Calculated properties

[DFT-r2SCAN] alpha-Al2O3 (R-3c, No. 167), (C_Al–Zr_Al) defect complex, in its lowest form at each charge (remark: not checked against measurements): relaxation volume in charge state +2 with the Fermi level at the valence band maximum = 13.9 Å^3, V_rel (q = +2, EF = CBM) = 29.8 Å^3, dE_f/dε_∥ ((001) biaxial strain, tension positive, charge state +2, EF = E_VBM) = -118 meV/%, strain derivative of the defect formation energy under uniaxial tension along [100], charge state +2, Fermi level at the VBM = -41 meV/%
[DD-r2SCAN] orthorhombic N2 O1 Si2 (Cmc21, No. 36), (B_Si–N_O) defect complex, in its lowest form at each charge (remark: not checked against measurements): relaxation volume of the defect with charge 0 = -5.3 Å^3
[DFT-r2SCAN] monoclinic Ga2O3, (C_O–Zr_Ga) defect complex, in its lowest form at each charge (remark: not checked against measurements): relaxation volume in charge state -1 with the Fermi level at the valence band maximum = 17.8 Å^3, V_rel (q = -1, EF = CBM) = 10.6 Å^3, dE_f/dε_∥ ((001) biaxial strain, tension positive, charge state -1, EF = E_VBM) = -303 meV/%, strain derivative of the defect formation energy under uniaxial tension along [100], charge state -1, Fermi level at the VBM = -79 meV/%
[DD-r2SCAN] monoclinic HfO2 (P21/c), In on Hf's site next to Nb on Hf's site, in its lowest form at each charge (remark: not checked against measurements): relaxation volume in charge state +1 with the Fermi level at the valence band maximum = -0.6 Å^3, V_rel (q = +1, EF = CBM) = 0.7 Å^3
[DFT-r2SCAN] cubic N1 Zr1 (Fm-3m, No. 225), Ar_i defect, most stable site, Ar takes a site of N and pushes that atom out, Ar next to 4 N and 6 Zr, host N displaced off the lattice sites (remark: rough, from a coarse k-mesh): Ω_rel = 24.9 Å^3
[DFT-r2SCAN] Al1 N1, (Ge_Al–Sc_Al) defect complex, in its lowest form at each charge (remark: not checked against measurements): relaxation volume in charge state +1 with the Fermi level at the valence band maximum = 7.8 Å^3, V_rel (q = +1, EF = CBM) = 14.5 Å^3, dE_f/dε_∥ ((001) biaxial strain, tension positive, charge state +1, EF = E_VBM) = -89 meV/%, strain sensitivity of the defect formation energy under [100] uniaxial tensile stress, signed minimum over orientations (q = +1, Fermi level at VBM) = -40 meV/%, max ∂E_form/∂ε for [100] uniaxial stress, tension positive, maximum taken over orientations, charge state q = +1, εF = VBM = -27 meV/%
[DD-r2SCAN] alpha-quartz SiO2 (P3221), Sn on Si's site next to a vacancy of O, in its lowest form at each charge (remark: not checked against measurements): relaxation volume of the defect with charge 0 = 3.5 Å^3, biaxial strain coefficient of the formation energy, (001) plane, tensile strain positive, charge state q = 0 = -9 meV/%, dE_f/dε for uniaxial stress ∥ [100] (ε > 0 in tension, q = 0, min. over orientations) = -13 meV/%, maximum ∂E_form/∂ε over orientations, uniaxial tension along [100] with lateral relaxation, charge state 0 = 0 meV/%
[DFT-HSE06] Ga1 N1, (Mn_Ga–N_i) defect complex, in its lowest form at each charge (remark: not checked against measurements): relaxation volume in charge state -1 with the Fermi level at the valence band maximum = 11.4 Å^3, V_rel (q = -1, EF = CBM) = 5.3 Å^3, dE_f/dε_∥ ((001) biaxial strain, tension positive, charge state -1, EF = E_VBM) = -224 meV/%, strain sensitivity of the defect formation energy under [100] uniaxial tensile stress, signed minimum over orientations (q = -1, Fermi level at VBM) = -99 meV/%, max ∂E_form/∂ε for [100] uniaxial stress, tension positive, maximum taken over orientations, charge state q = -1, εF = VBM = -64 meV/%
[DD-r2SCAN] zinc-blende GaAs (F-43m), As on Ga's site next to Cu on Ga's site, in its lowest form at each charge: relaxation volume in charge state -1 with the Fermi level at the valence band maximum = 2.0 Å^3, V_rel (q = -1, EF = CBM) = -16.2 Å^3, dE_f/dε_∥ ((001) biaxial strain, tension positive, charge state -1, EF = E_VBM) = -11 meV/%, strain sensitivity of the defect formation energy under [110] uniaxial tensile stress, signed minimum over orientations (q = -1, Fermi level at VBM) = -15 meV/%, max ∂E_form/∂ε for [110] uniaxial stress, tension positive, maximum taken over orientations, charge state q = -1, εF = VBM = 3 meV/%
[DFT-HSE06] Ge, (Ga_Ge–V_Ge) defect complex, in its lowest form at each charge (remark: the spin is unsure): relaxation volume in charge state -1 with the Fermi level at the valence band maximum = -11.6 Å^3, V_rel (q = -1, EF = CBM) = -19.8 Å^3, dE_f/dε_∥ ((001) biaxial strain, tension positive, charge state -1, EF = E_VBM) = 68 meV/%, strain sensitivity of the defect formation energy under [110] uniaxial tensile stress, signed minimum over orientations (q = -1, Fermi level at VBM) = 22 meV/%, max ∂E_form/∂ε for [110] uniaxial stress, tension positive, maximum taken over orientations, charge state q = -1, εF = VBM = 45 meV/%
[DD-r2SCAN] Ga1 Sb1, (Ga_Sb–Ga_Sb) defect complex, in its lowest form at each charge (remark: not checked against measurements): relaxation volume in charge state -2 with the Fermi level at the valence band maximum = -18.0 Å^3, V_rel (q = -2, EF = CBM) = -64.5 Å^3, lowest (most negative or least positive) strain derivative of the formation energy among defect orientations, (001) biaxial tension, charge state -2, Fermi level at the valence band maximum = 33 meV/%, largest (most positive) strain derivative of the formation energy among defect orientations, (001) biaxial tension, charge state -2, Fermi level at the valence band maximum = 147 meV/%, strain sensitivity of the defect formation energy under [110] uniaxial tensile stress, signed minimum over orientations (q = -2, Fermi level at VBM) = 11 meV/%, max ∂E_form/∂ε for [110] uniaxial stress, tension positive, maximum taken over orientations, charge state q = -2, εF = VBM = 144 meV/%
[DFT-HSE06] 4H-SiC (P63mc, No. 186), (Al_Si–O_C) defect complex, in its lowest form at each charge (remark: not checked against measurements): relaxation volume in charge state -1 with the Fermi level at the valence band maximum = 5.7 Å^3, V_rel (q = -1, EF = CBM) = 5.3 Å^3, dE_f/dε_∥ ((001) biaxial strain, tension positive, charge state -1, EF = E_VBM) = -119 meV/%, strain sensitivity of the defect formation energy under [100] uniaxial tensile stress, signed minimum over orientations (q = -1, Fermi level at VBM) = -130 meV/%, max ∂E_form/∂ε for [100] uniaxial stress, tension positive, maximum taken over orientations, charge state q = -1, εF = VBM = 14 meV/%
[DFT-r2SCAN] tetragonal Al1 N2 Ti1 (I41/amd, No. 141), Br diffusing interstitially, at rest Br takes a site of N and pushes that atom out, at the highest saddle for diffusion in three dimensions, Br next to 4 N and 2 Al and 2 Ti, host Al displaced off the lattice sites (remark: rough, from a coarse k-mesh): Ω_rel = 32.5 Å^3
[DFT-PBEsol] alpha-quartz GeO2 (P3121), interstitial Cu, in the lowest form on its migration path (remark: a rival form or path lies close; not checked against measurements): relaxation volume in charge state +2 with the Fermi level at the valence band maximum = 5.2 Å^3, V_rel (q = +2, EF = CBM) = 15.2 Å^3
[DFT-r2SCAN] Ta (Im-3m), interstitial P, most stable site, P next to 6 Ta (remark: rough, from a coarse k-mesh): Ω_rel = 20.1 Å^3
[DFT-r2SCAN] hexagonal Si2 V1 (P6222, No. 180), N_i defect, most stable site, N next to 2 Si and 3 V (remark: rough, from a coarse k-mesh): Ω_rel = 10.6 Å^3
[DFT-r2SCAN] ordered Hf0.5Zr0.5O2 (Pc, No. 7), (F_O–Ti_Hf) defect complex, an ordered alloy, in its lowest form at each charge (remark: not checked against measurements): relaxation volume of the defect with charge 0 = -1.2 Å^3
[DFT-HSE06] rhombohedral LaAlO3, (Mg_Al–V_O) defect complex, in its lowest form at each charge (remark: rough, as the host's stress is far from linear; not checked against measurements): relaxation volume in charge state +1 with the Fermi level at the valence band maximum = 4.9 Å^3, V_rel (q = +1, EF = CBM) = 3.4 Å^3, dE_f/dε_∥ ((001) biaxial strain, tension positive, charge state +1, EF = E_VBM) = -88 meV/%, strain sensitivity of the defect formation energy under [100] uniaxial tensile stress, signed minimum over orientations (q = +1, Fermi level at VBM) = -26 meV/%, max ∂E_form/∂ε for [100] uniaxial stress, tension positive, maximum taken over orientations, charge state q = +1, εF = VBM = -10 meV/%
[DD-r2SCAN] Si, (S_Si–V_Si) defect complex, in its lowest form at each charge: relaxation volume in charge state +1 with the Fermi level at the valence band maximum = -14.5 Å^3, V_rel (q = +1, EF = CBM) = -17.3 Å^3, lowest (most negative or least positive) strain derivative of the formation energy among defect orientations, (001) biaxial tension, charge state +1, Fermi level at the valence band maximum = 63 meV/%, largest (most positive) strain derivative of the formation energy among defect orientations, (001) biaxial tension, charge state +1, Fermi level at the valence band maximum = 214 meV/%, strain sensitivity of the defect formation energy under [110] uniaxial tensile stress, signed minimum over orientations (q = +1, Fermi level at VBM) = -18 meV/%, max ∂E_form/∂ε for [110] uniaxial stress, tension positive, maximum taken over orientations, charge state q = +1, εF = VBM = 218 meV/%
[DFT-r2SCAN] O1 Zn1, (S_O–S_O) defect complex, in its lowest form at each charge (remark: not checked against measurements): relaxation volume in charge state +2 with the Fermi level at the valence band maximum = 28.6 Å^3, V_rel (q = +2, EF = CBM) = 31.9 Å^3, dE_f/dε_∥ ((001) biaxial strain, tension positive, charge state +2, EF = E_VBM) = -196 meV/%, strain sensitivity of the defect formation energy under [100] uniaxial tensile stress, signed minimum over orientations (q = +2, Fermi level at VBM) = -90 meV/%, max ∂E_form/∂ε for [100] uniaxial stress, tension positive, maximum taken over orientations, charge state q = +2, εF = VBM = 25 meV/%
[DFT-r2SCAN] RhSi (Pnma), interstitial S, most stable site, S next to 1 Si and 3 Rh, host Si displaced off the lattice sites (remark: rough, from a coarse k-mesh): Ω_rel = 21.4 Å^3
[DD-r2SCAN] cubic diamond (C), Pt_C defect, in its lowest form at each charge: relaxation volume in charge state -1 with the Fermi level at the valence band maximum = 15.2 Å^3, V_rel (q = -1, EF = CBM) = 14.4 Å^3, dE_f/dε_∥ ((001) biaxial strain, tension positive, charge state -1, EF = E_VBM) = -797 meV/%, strain derivative of the defect formation energy under uniaxial tension along [110], charge state -1, Fermi level at the VBM = -394 meV/%
[DFT-r2SCAN] CuAu-I ordered InGaAs2 (P-4m2), Sn on In's site next to a vacancy of In, an ordered alloy, in its lowest form at each charge (remark: not checked against measurements): relaxation volume in charge state -1 with the Fermi level at the valence band maximum = -26.7 Å^3, V_rel (q = -1, EF = CBM) = -42.1 Å^3, dE_f/dε_∥ ((001) biaxial strain, tension positive, charge state -1, EF = E_VBM) = 197 meV/%, min. dE_f/dε over orientations (uniaxial stress ∥ [100], tetragonal cell, tensile ε > 0, q = -1, EF = E_VBM) = 57 meV/%, maximum strain derivative of the defect formation energy over orientations, uniaxial tension along [100] of the tetragonal cell, charge state -1, Fermi level at the VBM = 137 meV/%
[DFT-r2SCAN] Al1 As1, (Te_As–V_As) defect complex, in its lowest form at each charge (remark: not checked against measurements): relaxation volume of the defect with charge 0 = -11.9 Å^3, minimum dE_f/dε over defect orientations for biaxial tensile strain in the (001) plane, charge state 0 = -21 meV/%, maximum dE_f/dε over defect orientations for biaxial tensile strain in the (001) plane, charge state 0 = 220 meV/%, dE_f/dε for uniaxial stress ∥ [110] (ε > 0 in tension, q = 0, min. over orientations) = -28 meV/%, maximum ∂E_form/∂ε over orientations, uniaxial tension along [110] with lateral relaxation, charge state 0 = 122 meV/%